At the r²SCAN level, monoclinic GaNa5Ge2 (P21/m) shows a B_0 of 22 GPa.

According to r²SCAN, hexagonal PdScGe (P-62m) has a B_0 of 132 GPa.